First-principles data

Within PBEsol ΔSCF on r2SCAN geometries, the Ti-N pair (Ti_Mo–N_S) in 2H-MoS2 (2H polytype, at the measured lattice, charge -1, atom: Mo with 1 N at 1.98 Å and 5 S at 2.40 to 2.43 Å, 2.0 Å from the defect) (remark: such values missed their lab check, which had only other elements) is found to have a Mo 3d XPS chemical shift relative to the defect-free host of -0.48 eV.

Within r2SCAN ΔSCF, a Mo atom (bonded to 1 O at 2.10 Å, 1 C at 2.28 Å and 8 Mo at 2.61 to 3.26 Å; bonded to the added C; in the electrode's outer plane) at C on O's site (0.9 Å outside the electrode's outer plane) in a stack of amorphous Al2O3 between Mo(110) electrodes with 6.2 more O per nm² (remark: atoms' shifts narrowly missed their lab check; one small model of the interface; the stack has a lower, rebuilt form; includes a wider rearrangement of the stack; atoms move off their sites) is found to have a Mo 3d binding energy shift with respect to the same atom without the defect of -0.39 eV.